When H interstitial defect in a low-density amorphous InGaZnO4 network (5.53 g cm⁻³) (168-atom sample no. 3, Fermi level at the conduction band minimum, against ½H2) is calculated with DFT-HSE06 (remark: a learned potential made the glass; not checked against measurements; includes a lasting rearrangement of the glass), the minimum E_form over sites (q = -1, hydroxyl next to 2 trapped electrons) is -0.04 eV.
We ran transition-state theory on rev-vdW-DF2//r²SCAN+rVV10 on the etch step (*O)Si(CH3)3 + HCl(g) → *OH + SiCl(CH3)3(g) (HCl breaking the last Si-O back bond) on α-cristobalite SiO2(101) with 2.4 OSiMe3 and 2.4 OH per nm² (1.63 nm² cell) (remark: r2SCAN+rVV10 missed its lab check on barriers) and found that its log10 of the rate per vacant site in s⁻¹ for barrier crossing from the gas phase, 1 Torr and 25 °C is -20.4, its log10 of the rate per vacant site in s⁻¹ for barrier crossing from the gas phase, 1 Torr and 250 °C is -10.8, its log10 of the rate per vacant site in s⁻¹ for barrier crossing from the gas phase, 1 Torr and 600 °C is -5.6, its base-10 logarithm of the forward rate constant in s⁻¹ at 25 °C, with the adsorbed state as the initial state is -17.4, its base-10 logarithm of the forward rate constant in s⁻¹ at 250 °C, with the adsorbed state as the initial state is -4.9 and its base-10 logarithm of the forward rate constant in s⁻¹ at 600 °C, with the adsorbed state as the initial state is 1.8.
We ran rev-vdW-DF2 on an ordered monolayer of the amine C8H19N (R-NH2 → RNH2*, R = octyl) on clean TiN(100) surface (remark: not checked against measurements; a small difference, which magnifies errors) and found that its reaction energy ΔEr per molecule inserted into the monolayer (from 3.20 to 3.74 molecules/nm², negative if downhill) is -0.9 eV and its reaction energy ΔEr per molecule inserted into the monolayer (from 3.74 to 4.48 molecules/nm², negative if downhill) is -1.3 eV.
We ran r²SCAN with half a core hole on an O atom (neighbours Zn at 1.91 Å (which has 4 O), Zn at 1.93 Å (3 O), In at 2.19 Å (5 O), In at 2.41 Å (6 O); 3.43 Å from the defect) at an O vacancy (charge +2; the missing O was bonded to 2 In and 1 Zn; nearest metals In at 2.0 Å, In at 2.1 Å, Zn at 2.8 Å, Zn at 3.3 Å and Zn at 3.5 Å) in a-InZnO (In:Zn = 1:1) (remark: such values missed their lab check; a learned potential made the glass) and found that its O K-edge onset energy relative to that of the same atom in the defect-free cell is 0.18 eV and its defect-induced shift of the same atom's O K-edge absorption centroid is 0.26 eV.
We ran r²SCAN+rVV10//rev-vdW-DF2 on the reaction Ru(tmm)(CO)3* → Ru(CO)3* + tmm* on Ru(0001) precovered with 7.5 H per nm² (1.59 nm² cell, tmm: trimethylenemethane) (remark: the same calculation in rev-vdW-DF2 missed its lab check on clean surfaces' barriers; DFT didn't follow the whole path) and found that its transition-state energy relative to the gas-phase reactant is -3.25 eV.
We ran r²SCAN+rVV10 on Y-substituted m-phase HfO2 (P21/c) with an Y cation fraction of 18.8% and a compensating O-vacancy fraction of 4.69% (stress-free, one quasi-random Hf26Y6O61 cell) (remark: not checked against measurements) and found that its one third of the trace of the optical dielectric tensor is 4.38.
When an antiparallel two-layer stack with ZrSe2 below, SnSe2 above and atomic planes ordered AbC AcB from the bottom up (sites lettered from the bottom, anions in capitals, strained to a common lattice) is calculated with optB86b-vdW (remark: not checked against measurements), the electrostatic potential difference (vacuum above minus vacuum below) is 77.1 mV, the frequency of the shearing vibration between rigid layers is 15.7 cm⁻¹ and the interlayer breathing frequency ωLB in the rigid-layer model is 30.1 cm⁻¹.
We ran HISS on oxygen vacancy near the a-SiO2/a-InGaZnO4 interface (0.7 Å into the amorphous InGaZnO4 from interface 2) (remark: one site in one model; shallow levels aren't counted; a lower structure may be missing) and found that its stable charge state across the a-InGaZnO4 band gap is 2 e.
When antipolar orthorhombic Pbca HfO2 with a titanium cation fraction of 9.38% (stress-free, one quasi-random Hf29Ti3O64 cell) is calculated with DFT-PBEsol (remark: not checked against measurements), the total energy difference with respect to the polar Pca2_1 polymorph is -12.7 meV per formula unit.
When CHC(C)O adsorbed on Ir(211) is calculated with optB88-vdW//rev-vdW-DF2 (remark: the same calculation in rev-vdW-DF2 missed its lab check), the ΔEf (vs. CH4(g), H2O(g), H2(g)) is 3.17 eV.
We ran r²SCAN+rVV10 on the reaction N-H* + HfCl4 → N-HfCl3* + HCl (first ligand exchange) on Si(100)-(2×1) with one NH2 and one H per dimer, all NH2 on the same side of the dimer row (1.18 nm² cell) and found that its ΔE_ZPE of the intrinsic activation barrier (adsorbed state → TS) is -0.07 eV, its ZPE correction to the apparent activation barrier, measured from the separated reactants is 0.04 eV, its zero-point energy correction to the adsorption energy before reaction is 0.11 eV and its change in the reaction energy on including ZPE, for separated reactants going to separated products is -0.15 eV.
We ran RPBE//rev-vdW-DF2 on MoO2(CH3)Cl* + H* -> MoO2Cl* + CH4* on Mo (111) (remark: this method puts whole depositions too far uphill) and found that its reaction energy with each species adsorbed separately is -0.33 eV.
We ran DFT-r2SCAN on a Ga atom (bonded to 4 O; 2.62 Å from the defect) at interstitial H (charge +1; as a hydroxyl; nearest metals Zn at 2.4 Å, In at 2.6 Å, Ga at 2.6 Å, In at 2.7 Å and In at 2.8 Å) in amorphous In-Ga-Zn-O (In:Ga:Zn = 10:1:1) (remark: such values missed their lab check; a learned potential made the glass) and found that its gallium-71 quadrupolar coupling C_Q is 11.8 MHz and its quadrupolar asymmetry parameter ηQ is 0.89.
When an O atom (neighbours Ga at 1.85 Å (which has 4 O), Ga at 1.88 Å (4 O), In at 2.12 Å (5 O); 3.12 Å from the defect) at an O vacancy (charge +2; the missing O was bonded to 1 In and 2 Ga; nearest metals Ga at 2.2 Å, In at 2.6 Å, Ga at 3.0 Å, Zn at 3.4 Å and In at 3.5 Å) in amorphous In-Ga-Zn-O (In:Ga:Zn = 1:3:2) is calculated with r²SCAN ΔSCF (remark: not checked against measurements; a learned potential made the glass; includes a lasting rearrangement of the glass; without the cell's charged background, about 0.2 eV higher per unit of positive charge), the O 1s core-level binding energy shift relative to the O average in the defect-free film is 0.29 eV.
We ran r²SCAN with HSE06 band edges on Ru incorporated on the Si sublattice in 4H-SiC (on the 2b site with 4 C neighbours at a mean 1.89 Å, with the pure elements as reservoirs) (remark: not checked against measurements) and found that its formation energy for EF in the middle of the band gap is 4.01 eV and its ground-state defect charge for EF − EV = Eg/2 is 0.00 e.
We ran harmonic transition-state theory on rev-vdW-DF2 on the reaction CH2CNCH2* → CH2NCCH* + H* on Ni/Si-terminated NiSi(111) (remark: this method missed its lab check on barriers; the surface itself rearranges) and found that its log10 of the forward rate coefficient in s⁻¹ at 200 °C is 4.7, its log10 of the forward rate coefficient in s⁻¹ at 300 °C is 6.2 and its log10 of the forward rate coefficient in s⁻¹ at 400 °C is 7.2.
When the gas-phase reaction Co(C2Me2)(CO)2(NO) → Co(CO)2(NO) + butyne (C2Me2: 2-butyne, butyne: 2-butyne) is calculated with a collision-limit estimate on ωB97M(2)//PBE0-D3(BJ) (remark: not checked against measurements; the functionals disagree widely; far from the other functionals), the log10 of the upper-bound first-order rate constant (s⁻¹) in the high-pressure limit at 200 °C is -1.0, the log10 of the upper-bound first-order rate constant (s⁻¹) in the high-pressure limit at 300 °C is 2.4 and the log10 of the upper-bound first-order rate constant (s⁻¹) in the high-pressure limit at 400 °C is 4.8.
When an isolated pair of neutral Ca and In atoms (lowest electronic state found, spin-unrestricted) is calculated with scalar-relativistic r²SCAN, the net number of unpaired electrons at 1.2 Å is 3, the net number of unpaired electrons at 1.3 Å is 1, the net number of unpaired electrons at 1.4 Å is 1, the net number of unpaired electrons at 1.5 Å is 3, the net number of unpaired electrons at 1.6 Å is 3 and the net number of unpaired electrons at 1.8 Å is 3.
When *CH3CH2CH2CH2 → *CH3CH2CH2CH + *H over Co(0001) is calculated with r²SCAN+rVV10//rev-vdW-DF2 (remark: not checked against measurements), the reaction energy with each species adsorbed separately is 0.20 eV.
We ran DFT-PBEsol on substitutional Re on the Cu site at the 1/2⟨110⟩ edge dislocation in Cu [Fm-3m] (Burgers vector 1/2⟨110⟩, line along ⟨112⟩, glide plane (111), one defect per 8.7 Å of line) (remark: the same calculation in r2SCAN missed its lab check) and found that its Eb to the dislocation, positive if attractive is 0.11 eV.
When the gas-phase dissociative electron attachment e⁻ + Ir(OMe)3 → Ir(OMe)2⁻ + OCH3 is calculated with ωB97M-V//ωB97X-D3(BJ) (remark: not checked against measurements), the thermodynamic threshold (T = 0 K) is 0.91 eV.
We ran B2GP-PLYP-D3(BJ)//ωB97X-D3(BJ) on the formation of [AlCl2]⁻ together with rearranged [NC4H8]⁺ by electron impact on AlCl2(NC4H8)(g) (ligand: pyrrolidino) (remark: not checked against measurements) and found that its thermodynamic threshold (T = 0 K) is 6.92 eV.
We ran r²SCAN+rVV10 on MoF6 on H-terminated diamond(100)-(2×1), one H per dimer atom (coverage 0.99 per nm², intact) (remark: the gap nearly closes, so it's sensitive to the cell and method) and found that its substrate deformation energy E_def,sub is 0.00 eV, its adsorbate deformation energy is 0.06 eV, its interaction term of the adsorption energy, with adsorbate and surface in their deformed geometries is -0.62 eV and its nonlocal vdW term of the adsorption energy is -0.22 eV.
When an O atom (bonded to 3 In and 1 Ga at 1.87 to 2.51 Å) in amorphous In-Ga oxide (In:Ga = 3:1) (defect-free, quenched sample 1) is calculated with DFT-r2SCAN (remark: such values missed their lab check; a learned potential made the glass), the oxygen-17 quadrupolar coupling C_Q is -3.27 MHz and the quadrupolar asymmetry parameter ηQ is 0.45.
We ran DFT-HSE06 on the complex formed by an O vacancy and Al incorporated on the Hf sublattice in monoclinic HfO2 [P21/c] (charge 0, spin 1/2, on the O site with 3 Hf at a mean 2.08 Å, about C1 symmetry, nucleus: Hf with 6 O at 2.03 to 2.25 Å, 3.41 Å from the atom with the most spin) (remark: hardly checked against measurements for such a metal; the orbital term is left out, and may be large; the isotropic part lacks core polarization) and found that its A_iso(¹⁷⁷Hf) is 117 MHz and its ¹⁷⁷Hf anisotropic hyperfine parameter b (A∥ = a + 2b) is 9.86 MHz.
We ran harmonic transition-state theory on rev-vdW-DF2 on SiI2CH3_ad → SiICH3_ad + I_ad on PtSi (011) (Si-terminated, axes b < a < c) (remark: this method missed its lab check on barriers; no saddle, as the path falls straight to the products) and found that its log10 of the forward rate coefficient in s⁻¹ at 200 °C is 10.6, its log10 of the forward rate coefficient in s⁻¹ at 300 °C is 10.9, its log10 of the forward rate coefficient in s⁻¹ at 400 °C is 11.1 and its 300 °C reverse rate constant per site at unit coverages, log10(k/s⁻¹) is 7.6.
We ran DFT-r2SCAN on P on an Al site at the Σ7 (321)[-111] symmetric tilt grain boundary of CsCl-structured NiAl (one solute atom per 0.92 nm²) (remark: not checked against measurements) and found that its solute-induced change in the work of separation per solute atom in the Rice-Wang model, lowest-energy site on either fracture surface (negative = embrittling) is -0.76 eV, its ΔW_sep per unit area with the solute on its preferred fracture surface, at the most stable site is -0.13 J m⁻² and its segregation energy at the free surface for the solute in its preferred site on either fracture surface, zero at a substitutional site in bulk NiAl (negative = segregates) is -1.79 eV.
When shear displacement of 1/2[1-10] across the (111) slip plane in ZnSe [F-43m] (in the shuffle set, with 2×10²⁰ free holes per cm³) is calculated with PBEsol on r²SCAN geometries (remark: not checked against measurements), the unstable stacking-fault energy, relaxed only along the normal is 803 mJ/m².
We ran HSE06 ΔSCF on an N atom (bonded to 3 Si at 1.69 to 1.78 Å; 0.0 Å from the defect's centre; 0.2 Å into the Si from the interface) at an N dangling bond (backed by two Si) (charge +1; 0.2 Å into the Si from the interface) in a stack of nitrided SiO2 film on the Si(110) substrate (remark: atoms' shifts narrowly missed their lab check; one small model of the interface; the defect has rebonded away from its first site) and found that its XPS binding energy of N 1s from the silicon valence-band edge, calibrated to a single measured peak is 397.59 eV.
When HF2⁻-induced Si–O bond scission in Si(OSiH3)2(CH3)–OSiH3 (low-k OSG cluster model) in aqueous solution (3 further explicit waters, etchant at 1 mol/L, associative path) is calculated with ωB97M-V/SMD//B3LYP-D4 (remark: this method missed its lab check), the gas-phase electronic energy term in the Gibbs free energy barrier ΔG‡ at 25 °C is -58.8 kJ mol⁻¹, the implicit solvation contribution to the free energy barrier at 25 °C is 51.4 kJ mol⁻¹, the ZPE correction to the activation free energy at 25 °C is 10.0 kJ mol⁻¹, the finite-temperature enthalpy correction to the Gibbs free energy barrier (without ZPVE) at 25 °C is -1.1 kJ mol⁻¹ and the −TΔS contribution to ΔG‡ at 25 °C is 60.0 kJ mol⁻¹.
We ran ωB97M-V without VV10//ωB97X-D3(BJ) on gaseous GaH2(OtBu) (name: (tert-butoxo)dihydridogallium) (remark: not checked against measurements) and found that its static isotropic electronic polarizability α_iso is 12.5 Å³.
When gaseous HfCl(NMe2) (name: chloro(dimethylamido)hafnium) is calculated with ωB97M-V//ωB97X-D3(BJ) (remark: the spin-orbit correction may lower a closed shell slightly too much), the ground-state multiplicity is 1.